LiYTe2 (R-3m, rhombohedral) | r2SCAN-L | formation energy: -1.47 eV per atom
SrAg2Sn3 (P6/mmm) | PBEsol+SOC (remark: doubtful: it includes the strain energy of another functional's geometry) | formation energy: -0.25 eV per atom
CaPd2Ag4 (I4/mmm, tetragonal) | r²SCAN | formation energy: -0.24 eV per atom
W2Mo2Ir3Pt (Cmm2, orthorhombic) | HSE (remark: doubtful: it includes the strain energy of another functional's geometry) | formation energy: -0.36 eV per atom